| Compound | Case | Theory | Remark | Transition level (2+/0) above E$_{v}$ [eV] |
|---|---|---|---|---|
| extra zinc atom in sp² amorphous BN | cell average, taking the minimum-energy configuration from each cell | r²SCAN+rVV10 on r²SCAN geometries | not checked against measurements; the glass is a bond-switching model | 0.40 |